Within r²SCAN+U+rVV10, NiMo2O7 [P-3] is found to have a bulk modulus of 67 GPa.

LuYAl2O6 [Pmn21] was studied in G0W0 from r²SCAN (with r²SCAN's spin-orbit coupling added), where its calculated least direct gap by G0W0 with spin-orbit coupling equals 8.72 eV and its calculated excess of the least direct gap over the band gap by G0W0 with spin-orbit coupling equals 0.05 eV.

Within HSE06, Al2 C3 Y2 [C2/m, #12] is found to have a calculated least direct gap of 0.87 eV and a calculated band gap with spin-orbit coupling of 0.23 eV.

Within r2SCAN, a neutral nitrogen monovacancy (VN) in Hf2 Mn3 N5 [R3̄m, #166] (N-rich) is found to have a formation energy of 0.98 eV.

Ni16MoSi7O32 [P-43m] was studied in r²SCAN+U, where its volume equals 9.5 Å³/atom.

Bi8 In3 Ir1 O28 Sb1 Ta3 [P1, #1] was studied in HSE06, where its calculated band gap equals 2.36 eV.

Within DD-r²SCANH with spin-orbit coupling, Al2 Cu2 S3 Se1 [C2, #5] is found to have a calculated band gap of 3.20 eV.

Within r2SCAN, the (0001) surface of NiPt2 [R-3m] is found to have a work function of 5.11 eV.

Within r2SCAN, Be3 Mg1 O4 [I4̄2m, #121] is found to have a formation energy of -2.84 eV/atom.

Within r2SCAN, a (101̄4) slab of Ag1 Pd1 [R3̄m, #166] is found to have a surface energy of 1.20 J/m2.

Within the study of a defect in HSE06 (with r²SCAN's lattice and size correction), a hydrogen interstitial defect (Hᵢ) in lithium niobite (LiNbO₂) is found to have a defect's donor level by HSE06, below the conduction-band bottom of 0.84 eV, a defect's acceptor level by HSE06, above the valence-band top of 1.97 eV, a defect's deepest level by HSE06, from the nearer band edge of 0.84 eV and a formation energy of interstitial H⁺ at the valence-band top, from H2 gas, by HSE06 of 1.81 eV.

Within r2SCAN, the (001) surface of Ba4SrAs4 [Cmce] (remark: on (001), N next to Ba and Sr, H to As) is found to have an energy of NH3's fragments side by side in r2SCAN of -0.90 eV.

LaSb3S6 [P21/c] was studied in derived from HSE06, and from the study of doping limits (r²SCAN, against HSE06's band edges), where its span between the two doping limits equals 0.76 eV.

B18 Ti8 V1 [P6/mmm, #191] was studied in r2SCAN, where its shear modulus equals 264 GPa and its Young's modulus equals 594 GPa.

Within HSE06, BaZnS2 [C2/c] is found to have a calculated band gap of 3.38 eV.

Cu1 Nb1 O4 [P2/c, #13] was studied in r2SCAN, where its bulk modulus equals 136 GPa.

Fe11 Ge12 Mn9 [C2/m, #12] was studied in r2SCAN, where its volume equals 13.8 Å³/atom.

Fe1 Ge1 Ir1 Ru1 [F4̄3m, #216] was studied in r2SCAN, where its formation energy equals -0.21 eV/atom.

Within r²SCAN+rVV10, MgW2N4 [R-3m] is found to have a net magnetic moment of 0.00 μB/atom.

I3 K1 P2 Sr4 [Immm, #71] was studied in HSE06, where its calculated band gap equals 2.37 eV.

Within r2SCAN, a neutral nickel monovacancy (VNi) in Ni1 Pd1 Si1 [Pnma, #62] is found to have a change of the net moment by a vacancy of 0.00 μB.

Fe1 H12 Si16 [P1̄, #2] was studied in r2SCAN, where its formation energy equals 0.11 eV/atom.

A (0001) slab of Ge1 I1 Sb1 Te2 [R3̄m, #166] was studied in r²SCAN+rVV10, where its surface energy equals 0.12 J/m2.

Al1 H1 Ti3 [Pm3̄m, #221] was studied in r2SCAN, where its density equals 4.24 g/cm³, its cohesive energy equals 4.40 eV/atom and its states at Fermi level equals 0.797 per eV per atom.

Within r²SCAN+rVV10, Ba2 Ge1 Pd1 Si2 [Fmmm, #69] is found to have a formation energy of -0.69 eV/atom.

Within r²SCAN+rVV10, As2 Ga1 In1 [Pca2₁, #29] is found to have a shear modulus of 37 GPa and a Young's modulus of 93 GPa.

Mg2Cd2TeS3 [Pmn21] was studied in r²SCAN+rVV10, where its volume equals 26.0 Å³/atom.

Within the study of doping limits (r²SCAN+rVV10, against HSE06's band edges), Hf1 S6 Ti1 [Pm, #6] is found to have a p-type doping limit above the valence-band top of -0.45 eV and a n-type doping limit below the conduction-band bottom of -0.67 eV.

Ho4IrAl [F-43m] was studied in r2SCAN, where its formation energy equals -0.63 eV/atom.

A (121) slab of Al4 Lu1 [Imma, #74] was studied in r2SCAN, where its adsorption energy of whole N2 in r2SCAN equals -0.50 eV.

B15 Cu16 P1 Se31 Si1 [P1, #1] was studied in r²SCANh, where its formation energy equals -0.23 eV/atom.

F2 N1 Rb1 Sr2 [P3̄m1, #164] was studied in DD-RSH-CAM with spin-orbit coupling, where its calculated excess of the least direct gap over the band gap by DD-RSH-CAM equals 0.13 eV.